We ran r²SCAN on Zr-site Er in HfZrO4 (HZO) [P2_1, monoclinic] (ordered alloy) and found that its unpaired electrons outside 4f shells (charge +1) is 0.0, its unpaired electrons outside 4f shells (charge 0) is 1 and its unpaired electrons outside 4f shells (charge -1) is 0.0.